Computed values

formula  space group  method  remark  result  lab value
triclinic C14H16CuF6N8O6S2  No. 2  r²SCAN+rVV10  -  electrons per atom (filled shells, Cu 3d) 9.3; band centre from the valence band top (filled shells, Cu 3d) -1.99 eV; electrons per atom (filled shells, C 2p) 2.7; band centre from the valence band top (filled shells, C 2p) -4.90 eV; electrons per atom (filled shells, O 2p) 4.8; band centre from the valence band top (filled shells, O 2p) -3.62 eV  -
monoclinic Mg3In8  No. 12  r2SCAN  -  permittivity at 633 nm (ε1) -42; permittivity at 633 nm (ε2) 17  -
monoclinic Tl2CaPbBr6  No. 14  r²SCAN+rVV10  -  formation energy -1.38 eV/atom  -
cubic AlTa3N4  No. 221  r2SCAN  -  electrons per atom (filled shells, Al 3p) 0.8; band centre from the Fermi level (filled shells, Al 3p) -8.08 eV; electrons per atom (filled shells, Ta 5d) 3.4; band centre from the Fermi level (filled shells, Ta 5d) -4.84 eV; electrons per atom (filled shells, N 2p) 4.2; band centre from the Fermi level (filled shells, N 2p) -6.97 eV  -
orthorhombic Cu2NiSiS4  No. 42  r2SCAN  -  bulk modulus 88 GPa  -
orthorhombic FrCoAlF6  No. 74  r²SCAN+U  -  magnetic moment 0.00 μB/atom  -
ScMnRhSi2  I-4m2  r2SCAN  -  nearest neighbours (Si–Si) 2.30 Å; nearest neighbours (Mn–Si) 2.40 Å; nearest neighbours (Rh–Si) 2.40 Å; nearest neighbours (Sc–Si) 2.96 Å  -
rhombohedral InS  No. 166  r2SCAN  -  electron mass (in the ab plane) 0.32 m_e; electron mass (along c) 0.13 m_e  InS (orthorhombic, Pnnm): electron mass 0.4 m_e
tetragonal SrZnAl3  No. 119  r2SCAN  -  absorption of a small sphere in water (400 to 700 nm) 9.8 μm²/μm³; absorption of a small sphere in water (700 to 1350 nm) 5.5 μm²/μm³  -
monoclinic Pm5SmN6  No. 12  r2SCAN  4f levels left out  calculated least direct gap 0.30 eV  -
monoclinic C10H16Cl3N5Os  No. 15  r²SCAN with spin–orbit coupling  -  valence spin splitting 0.00 meV; valence spin splitting coefficient α 0.00 eV Å; conduction spin splitting 0.00 meV; conduction spin splitting coefficient α 0.00 eV Å  -
Ce6Mg23Ge  Fm-3m  r2SCAN  -  bulk modulus 39 GPa  -
Sr2AlH7  C2/c  r2SCAN  -  mean Bader basin volume (Sr) 18.6 Å³; mean Bader basin volume (Al) 4.4 Å³; mean Bader basin volume (H) 11.1 Å³  -
monoclinic Na3AsF6  No. 14  HSE06  -  calculated least direct gap 6.01 eV; calculated band gap with spin-orbit coupling 5.95 eV  -
tetragonal Y4SnSb2  No. 122  r²SCAN+rVV10  -  magnetisation 0.12 T; spin polarisation at Fermi level 72 %  -
rhombohedral CeOF  No. 166  HSE06  -  sizes of the largest moments within atomic spheres (Ce) 0.94 μB  -
YZr3Co8  R3m  r2SCAN  -  formation energy -0.17 eV/atom  -
YScAg6  C2/m  r2SCAN  -  elastic constant (C44) 35.7 GPa; elastic constant (C55) 27.2 GPa; elastic constant (C66) 43.9 GPa; elastic constant (C15) -17.0 GPa; elastic constant (C25) 4.6 GPa; elastic constant (C35) 14.7 GPa  -
hexagonal Sm3TiSb5  No. 193  r²SCAN+rVV10  -  states at the Fermi level per eV per atom of its element (Sm 5d) 0.26; states at the Fermi level per eV per atom of its element (Ti 3d) 0.61; states at the Fermi level per eV per atom of its element (Sb 5s) 0.011; states at the Fermi level per eV per atom of its element (Sb 5p) 0.31  -
triclinic Mn2(PO4)(P2O7)  No. 2  r²SCAN+U  -  gap slope with pressure 7.0 meV/GPa; calculated gap slope with log volume -0.54 eV; calculated least direct gap slope with log volume -0.94 eV; log moment slope with log volume 0.25; hydrostatic bulk modulus 77.2 GPa  -
rhombohedral HfNF  No. 166  r2SCAN  -  nearest neighbours (Hf–N) 2.13 Å; nearest neighbours (Hf–F) 2.37 Å  -
Fr2ZnGe  Cmcm  r2SCAN  -  mean Bader charge (Fr) 0.65 e; mean Bader charge (Zn) -0.17 e; mean Bader charge (Ge) -1.13 e  -
gamma-NaAsSe2  -  r²SCAN+rVV10  -  gap slope with pressure -123 meV/GPa; calculated gap slope with log volume 2.57 eV; calculated least direct gap slope with log volume 2.57 eV; hydrostatic bulk modulus 21.0 GPa  -
triclinic C13H7ClN2O2  No. 2  r²SCAN+rVV10  -  energy above hull 290 meV/atom; cohesive energy 5.46 eV/atom; density 1.65 g/cm³  -
rhombohedral LaNiPd2Ga4  No. 166  r2SCAN  -  formation energy -0.62 eV/atom  -
Na3LiCe2O6  C2/m  r2SCAN  -  calculated band gap 2.60 eV  -
KAgHgCl4  P21/m  r²SCAN+rVV10  -  mean Bader charge (K) 0.87 e; mean Bader charge (Ag) 0.57 e; mean Bader charge (Hg) 0.90 e; mean Bader charge (Cl) -0.59 e  -
MgPd5Au6  Immm  r2SCAN  -  states at Fermi level with spin-orbit coupling 0.31 per eV per atom  -
monoclinic MgZnV2O6  No. 8  r²SCAN+U shifted to the HSE06 gap  -  onset of direct absorption at 1 per μm 3.33 eV; calculated onset above band gap 0.16 eV; onset of direct absorption at 10 per μm 4.05 eV; direct absorption at 589 nm 0.00 per μm; efficiency of an ideal solar cell 0.5 μm thick by direct absorption 1.8 %  -
rhombohedral Co3AuSi6  No. 166  r2SCAN  -  mean Bader charge (Co) -1.01 e; mean Bader charge (Au) -0.51 e; mean Bader charge (Si) 0.59 e  -
C6H15BrN2O4  P21  r²SCAN+rVV10  -  mean Bader basin volume (C) 7.4 Å³; mean Bader basin volume (H) 4.8 Å³; mean Bader basin volume (O) 17.1 Å³; mean Bader basin volume (N) 12.3 Å³; mean Bader basin volume (Br) 41.1 Å³  -
trigonal LaIn2Ge2  No. 164  r2SCAN  -  states at the Fermi level 0.37 per eV per atom  -